First-principles data

At the DFT (r2SCAN) level, MnFeScO4 [P4122] shows a largest atomic magnetic moment of 3.92 μB, a saturation magnetization of 0.00 T and an E(lowest non-FM order) − E(FM) of -328 meV per magnetic atom.

At the r2SCAN+U level, Cr2O3 [Pccn] shows a largest atomic magnetic moment of 2.35 μB, a saturation magnetization of 0.00 T and an E(lowest non-FM order) − E(FM) of -44 meV per magnetic atom. In the lab, Cr2O3 (corundum, R-3c) shows an ordered moment of 2.76 μB (for Cr, extrapolated to 0 K).

According to DFT (r2SCAN), NaMnAs [P4/nmm] has a largest atomic magnetic moment of 3.96 μB, a saturation magnetization of 0.00 T and an E(lowest non-FM order) − E(FM) of -461.2 meV per magnetic atom. When NaMnAs (P4/nmm) is measured, the ordered moment is 4.01 μB (PbFCl type, for Mn, extrapolated to 0 K).

At the DFT (r2SCAN) level, CoTcO3 [R3] (remark: the magnetic order is undecided) shows a largest atomic magnetic moment of 2.53 μB and a saturation magnetization of 0.00 T.

At the DFT (r2SCAN) level, KFeSe2 [P21/c] shows a largest atomic magnetic moment of 3.40 μB, a saturation magnetization of 0.00 T and an E(lowest non-FM order) − E(FM) of -472 meV per magnetic atom. Experiment gives KFeSe2 (C2/c) an ordered moment of 3 μB (for Fe, moment perpendicular to chain).

According to r2SCAN+rVV10, Ni2SBr2 [P63/mmc] has a largest atomic magnetic moment of 1.38 μB, a saturation magnetization of 0.00 T and an E(lowest non-FM order) − E(FM) of -159.7 meV per magnetic atom.

According to DFT (r2SCAN), CrVN2 [P63/mmc] has a largest atomic magnetic moment of 2.10 μB and an E(lowest non-FM order) − E(FM) of -415.4 meV per magnetic atom.

According to r2SCAN+rVV10, VMnAs2 [P-3m1] has a largest atomic magnetic moment of 3.52 μB, a saturation magnetization of 0.00 T, an abs((N_↑ − N_↓)/(N_↑ + N_↓)) at EF of 0.0 % and an E(lowest non-FM order) − E(FM) of -19 meV per magnetic atom.

According to r2SCAN+U, Fe3MoO6 [R-3] has a largest atomic magnetic moment of 3.90 μB, a saturation magnetization of 0.00 T and an E(lowest non-FM order) − E(FM) of -286.8 meV per magnetic atom.

At the DFT (r2SCAN) level, CrWN2 [Amm2] shows a largest atomic magnetic moment of 2.84 μB, a saturation magnetization of 0.00 T and an E(lowest non-FM order) − E(FM) of -425 meV per magnetic atom.

At the r2SCAN+U+rVV10 level, Mn2F5 [Pc] shows a largest atomic magnetic moment of 4.26 μB, a saturation magnetization of 1.26 T and an E(lowest non-FM order) − E(FM) of 1.3 meV per magnetic atom.

According to r2SCAN+rVV10, CsPdBr3 [P63/mmc] has a largest atomic magnetic moment of 1.07 μB, a saturation magnetization of 0.00 T and an E(lowest non-FM order) − E(FM) of -59 meV per magnetic atom.

According to DFT (r2SCAN), K2Ca2Ir2O9 [C2] has a largest atomic magnetic moment of 0.95 μB and a saturation magnetization of 0.00 T.

According to DFT (r2SCAN), UCo2Ge2 [C2/m] has a largest atomic magnetic moment of 2.04 μB, a saturation magnetization of 0.00 T and an abs((N_↑ − N_↓)/(N_↑ + N_↓)) at EF of 0.0 %.

At the r2SCAN+U level, MgMn5O8 [I-4m2] shows a largest atomic magnetic moment of 4.01 μB, a saturation magnetization of 0.37 T and an E(lowest non-FM order) − E(FM) of -43 meV per magnetic atom.

At the r2SCAN+U level, Sr5Fe4O10 [I4/mmm] shows a largest atomic magnetic moment of 3.73 μB, a saturation magnetization of 0.00 T and an E(lowest non-FM order) − E(FM) of -140 meV per magnetic atom.